Calculated properties

Task: estimate the r²SCAN+rVV10 result for single Pt atom on freestanding pristine monolayer GaS (remark: this method missed its lab check).
Answer: maximum binding energy over all sites, relative to the free atom (positive = bound) 5.23 eV, ETS (through-sheet penetration, free atom = 0) -2.62 eV, ΔE at the most stable site vs. bulk Pt 0.88 eV and ΔETS for passing through the sheet (ref. bulk Pt) 3.49 eV

Q: What does unimolecular rate theory on ωB97M-V//PBE0-D3(BJ) give for gaseous Hdmap (10 Pa in 100 Pa of N2, Hdmap: 1-dimethylamino-2-propanol) (remark: this method missed its lab check on main-group rates; faster routes may be missing)?
A: The decadic logarithm of the maximum total rate coefficient for single-step unimolecular decomposition in s⁻¹ at 100 °C is -24.8, the decadic logarithm of the maximum total rate coefficient for single-step unimolecular decomposition in s⁻¹ at 200 °C is -15.4, the decadic logarithm of the maximum total rate coefficient for single-step unimolecular decomposition in s⁻¹ at 300 °C is -9.0, the decadic logarithm of the maximum total rate coefficient for single-step unimolecular decomposition in s⁻¹ at 400 °C is -4.5 and the temperature at which the maximum estimate of the total one-step unimolecular dissociation rate reaches 0.01 s⁻¹ is 475 °C.

Q: What does DD-PBE0 on HSE06 geometries give for Sn_In-Zn_Ga in monoclinic Ga1 In1 O4 Zn1 [P2/m, #10] (Ga and Zn ordered in rows, charge +1, spin 1/2, on the In site with 6 O at a mean 2.19 Å, about Cs symmetry, nucleus: O with 1 Ga at 1.94 Å and 2 Zn at 2.06 to 2.07 Å, with the most spin)?
A: The isotropic ¹⁷O HFCC is -52.5 MHz, the uniaxial hyperfine constant b of the oxygen-17 nucleus (A∥ = a + 2b) is -121 MHz, the ¹⁷O quadrupole coupling constant is -12.5 MHz and the Voronoi spin population of the atom is 0.793 electrons.

Task: estimate the PBE0-D3(BJ)//ωB97X-D3(BJ) result for the gas-phase dissociative electron attachment e⁻ + SiEt(OMe)3 → SiEt(OMe)2 + OCH3⁻ (remark: not checked against measurements).
Answer: thermochemical reaction threshold ΔE(0 K) 3.55 eV